* GeN$_4$O$_2$Si$_3$ (P1): HSE06 hybrid DFT (remark: doubtful: it includes the strain energy of another functional's geometry) Ge$_2$N$_2$O–Si$_2$N$_2$O mixing energy (Cc endmembers as reference) 5.819 meV/atom